crystal & symmetry & case & method & remark & result \\
\hline
Be$_4$IrTl & F-43m, #216 & - & GGA-PBEsol & - & density of states within about 0.2 eV of the Fermi level 0.184 states/eV per atom; shear modulus (Hill average) 67.09 GPa; Young's modulus (Hill average) 177.3 GPa; elastic constant C11 273.9 GPa; elastic constant C12 111.4 GPa; elastic constant C44 59.00 GPa \\
LaPtSi & I41md & - & vdW-DF-cx & - & density of states within about 0.2 eV of the Fermi level 0.649 states/eV per atom \\
ScMnCuPt & F-43m, #216 & - & r2SCAN+SOC & - & density of states within about 0.2 eV of the Fermi level 0.525 states/eV per atom; largest spin moment on one atom 4.106 μB; largest orbital moment on one atom, in size 0.041 μB \\
PbSi$_3$C$_3$Sn & Pm, #6 & with the lattice vectors of GeSi$_3$C$_3$Sn & GGA-PBEsol & - & density of states within about 0.2 eV of the Fermi level 0.209 states/eV per atom \\
Ca$_2$Au & I4/mmm, #139 & with the lattice vectors of Ca$_2$Rh & r2SCAN meta-GGA & doubtful & density of states within about 0.2 eV of the Fermi level 0.668 states/eV per atom \\
YTi$_2$Al$_4$ & I4/mmm, #139 & - & HSE12s & - & density of states within about 0.2 eV of the Fermi level 0.681 states/eV per atom \\
PdNi2Al & P4/mmm & -1.5% uniaxial strain along [001], other dimensions held & HISS & doubtful: it relaxed to a cell whose proportions differ from the given one's by over 8% & density of states within about 0.2 eV of the Fermi level 0.252 states/eV per atom; spin polarisation near the Fermi level -34.91 %; largest spin moment on one atom 0.538 μB; energy relative to the unstrained cell 115.0 meV/atom; uniaxial stress, positive in tension 9.884 GPa \\
Ru5Ge & P2/m & +1% uniaxial strain along [010] & DFT-LDA & - & density of states within about 0.2 eV of the Fermi level 1.082 states/eV per atom \\
Pt$_3$Si$_2$ & R-3m, #166 & - & r2SCAN meta-GGA & - & density of states within about 0.2 eV of the Fermi level 0.498 states/eV per atom \\
HfNiGa & I4mm, #107 & - & r2SCAN+rVV10 & - & density of states within about 0.2 eV of the Fermi level 0.726 states/eV per atom; mean Fermi velocity 3.871 10⁵ m/s; Drude plasma energy (mean over directions) 4.817 eV; Drude plasma energy (in the basal plane) 4.905 eV; Drude plasma energy (along c) 4.637 eV; resistivity times mean free path, ρλ (mean over directions) 9.443 10⁻¹⁶ Ω m² \\
AgIn2NiBiSb & C2 & at 2 GPa & HSE06 hybrid DFT & - & density of states within about 0.2 eV of the Fermi level 0.395 states/eV per atom \\
Cd$_2$Ni$_3$Si & R-3m, #166 & - & MN12-L & - & density of states within about 0.2 eV of the Fermi level 0.383 states/eV per atom \\
Ba$_2$MgCd$_3$Ge$_4$ & C222, #21 & - & HSE06 hybrid DFT & doubtful & density of states within about 0.2 eV of the Fermi level 0.231 states/eV per atom \\
Hf$_3$ZrN$_4$ & Pmmm, #47 & - & r2SCAN+rVV10 & - & density of states within about 0.2 eV of the Fermi level 0.297 states/eV per atom \\
ScHfRuPt & F-43m, #216 & - & r2SCAN+rVV10 & - & density of states within about 0.2 eV of the Fermi level 0.673 states/eV per atom; mean Fermi velocity 4.843 10⁵ m/s \\
Fe$_2$CoMn$_2$Ni & P4mm, #99 & with the lattice vectors of Fe$_2$CoPt$_2$Ni & GGA-PBEsol & doubtful & density of states within about 0.2 eV of the Fermi level 1.286 states/eV per atom; spin polarisation near the Fermi level -29.10 %; largest spin moment on one atom 3.239 μB \\
orthorhombic NiGe & Pnma, #62 & +2% [001] uniaxial strain & HSE06 hybrid DFT & - & density of states within about 0.2 eV of the Fermi level 0.216 states/eV per atom; energy relative to the unstrained cell 1.999 meV/atom; uniaxial stress, positive in tension 2.741 GPa \\
Y$_2$ZnSi$_2$ & Immm, #71 & - & GGA-PBEsol & - & density of states within about 0.2 eV of the Fermi level 0.707 states/eV per atom; shear modulus (Hill average) 59.39 GPa; Young's modulus (Hill average) 146.1 GPa; Drude plasma energy (mean over directions) 4.049 eV; resistivity times mean free path, ρλ (mean over directions) 13.14 10⁻¹⁶ Ω m²; Poisson's ratio (Hill average) 0.230 \\
ZrWNb2N4 & P3m1 & - & HSE06 hybrid DFT & - & density of states within about 0.2 eV of the Fermi level 0.320 states/eV per atom \\
TiAuZnSn & Pmmm, #47 & - & optB86b-vdW & - & density of states within about 0.2 eV of the Fermi level 0.472 states/eV per atom; mean Fermi velocity 4.523 10⁵ m/s \\
CaZnN & P4$_2$/mmc, #131 & - & r2SCAN meta-GGA & - & density of states within about 0.2 eV of the Fermi level 0.390 states/eV per atom; Drude plasma energy (mean over directions) 5.193 eV; Drude plasma energy (in the basal plane) 6.038 eV; Drude plasma energy (along c) 2.824 eV; resistivity times mean free path, ρλ (mean over directions) 12.37 10⁻¹⁶ Ω m²; resistivity times mean free path, ρλ (in the basal plane) 9.104 10⁻¹⁶ Ω m² \\
Lu$_2$WMo & P4mm, #99 & - & GGA-PBEsol & - & density of states within about 0.2 eV of the Fermi level 0.813 states/eV per atom; mean Fermi velocity 3.603 10⁵ m/s; shear modulus (Hill average) 54.52 GPa; Young's modulus (Hill average) 137.0 GPa; elastic constant C11 233.2 GPa; elastic constant C12 47.35 GPa \\
Au2AgPdIn2 & P-4m2 & - & r2SCAN meta-GGA & - & density of states within about 0.2 eV of the Fermi level 0.375 states/eV per atom \\
AgCu & Pm-3m, #221 & - & LAK & - & density of states within about 0.2 eV of the Fermi level 0.298 states/eV per atom \\
ScCdNi$_4$ & F-43m, #216 & with the lattice vectors of ScMnNi$_4$ & r2SCAN meta-GGA & - & density of states within about 0.2 eV of the Fermi level 0.599 states/eV per atom \\
W3NbRh2 & Fmm2 & - & r2SCAN meta-GGA & - & density of states within about 0.2 eV of the Fermi level 0.939 states/eV per atom; Drude plasma energy (mean over directions) 3.763 eV; resistivity times mean free path, ρλ (mean over directions) 11.59 10⁻¹⁶ Ω m² \\
PtNi$_2$Zn & I-4m2, #119 & - & DFT-LDA & - & density of states within about 0.2 eV of the Fermi level 1.245 states/eV per atom; mean Fermi velocity 2.110 10⁵ m/s; spin polarisation near the Fermi level -40.32 %; largest spin moment on one atom 0.412 μB \\
Sc$_3$MnIn$_2$ & P4/mmm, #123 & - & HSE06 hybrid DFT & - & density of states within about 0.2 eV of the Fermi level 0.516 states/eV per atom; largest spin moment on one atom 4.426 μB \\
Ni$_3$Al$_2$Si & P4/mmm, #123 & - & BEEF-vdW & - & density of states within about 0.2 eV of the Fermi level 0.347 states/eV per atom \\
Ag$_2$AuIn & P4/mmm, #123 & - & r2SCAN meta-GGA & - & density of states within about 0.2 eV of the Fermi level 0.277 states/eV per atom; mean Fermi velocity 12.62 10⁵ m/s; Drude plasma energy (mean over directions) 8.537 eV; Drude plasma energy (in the basal plane) 8.796 eV; Drude plasma energy (along c) 7.994 eV; resistivity times mean free path, ρλ (mean over directions) 9.266 10⁻¹⁶ Ω m² \\
Hf$_2$ZnGa$_3$ & R-3m, #166 & - & HSE12s+SOC & - & density of states within about 0.2 eV of the Fermi level 0.327 states/eV per atom \\
HfZrZnIn & P4mm & - & GGA-PBEsol & - & density of states within about 0.2 eV of the Fermi level 0.826 states/eV per atom; mean Fermi velocity 3.148 10⁵ m/s; shear modulus (Hill average) 49.30 GPa; Young's modulus (Hill average) 128.7 GPa; elastic constant C11 155.9 GPa; elastic constant C12 86.36 GPa \\